{"formula": "germanium", "sg": "Fd-3m, cubic", "case": "ordered alloy formed by replacing 1 out of every 16 Ge atoms with Zn, neutral Ge15Zn cell of symmetry F-43m, in shear on (111) along [11-2], other stresses relaxed", "xc": "DFT-r2SCAN", "strain normal to the shear plane at 21% shear strain [%]": -0.3, "strain normal to the shear plane at 24.5% shear strain [%]": -0.4, "strain normal to the shear plane at 28% shear strain [%]": -0.5, "strain normal to the shear plane at 31.5% shear strain [%]": -0.5, "strain normal to the shear plane at 35% shear strain [%]": -0.6, "strain normal to the shear plane at 38.5% shear strain [%]": -1.0}
{"formula": "hafnium", "sg": "P63/mmc, hexagonal", "case": "in shear on (0001) along [1-100], other stresses relaxed", "xc": "DFT-r2SCAN", "strain normal to the shear plane at 15.4% shear strain [%]": 1.0, "strain normal to the shear plane at 17.5% shear strain [%]": 1.3, "strain normal to the shear plane at 21% shear strain [%]": 2.3}
{"formula": "cobalt", "sg": "P63/mmc, hexagonal", "case": "in shear on (10-10) along [-12-10], other stresses relaxed", "xc": "DFT-PBEsol", "strain normal to the shear plane at 17.5% shear strain [%]": 4.9}
{"formula": "Al3Sc", "sg": "Pm-3m", "case": "L12 structure, in shear on (001) along [100], other stresses relaxed", "xc": "DFT-r2SCAN", "strain normal to the shear plane at 1.4% shear strain [%]": 0.0, "strain normal to the shear plane at 3.5% shear strain [%]": 0.1, "strain normal to the shear plane at 7% shear strain [%]": 0.5, "strain normal to the shear plane at 10.5% shear strain [%]": 1.3, "strain normal to the shear plane at 14% shear strain [%]": 2.6, "strain normal to the shear plane at 17.5% shear strain [%]": 3.6}